r2SCAN run on Cu₂Cr₃TaS₈ (space group R3̄m, No. 166) finished: ΔH_f = -0.98 eV atom⁻¹
r2SCAN+rVV10 run on Zr₇N₈ (space group C2/m, No. 12) finished: ΔH_f = -1.96 eV atom⁻¹
r2SCAN run on AuGa (space group P2₁/m, No. 11) finished: ΔH_f = -0.20 eV atom⁻¹
rev-vdW-DF2 run on SbS₂ (space group C2/m, No. 12) finished: ΔH_f = -0.26 eV atom⁻¹
r2SCAN run on V₆₄ZnSi₃₁C₃₂ (space group P6̄m2, No. 187) finished: ΔH_f = -0.58 eV atom⁻¹
r2SCANh run on Ga2MoO6 (space group P42/mnm) finished: ΔH_f = -2.00 eV atom⁻¹
r2SCAN run on Hf₂AuSb₃ (space group P4̄m2, No. 115) finished: ΔH_f = -0.47 eV atom⁻¹
r2SCAN run on InSn7 (space group P-43m) finished: ΔH_f = 0.03 eV atom⁻¹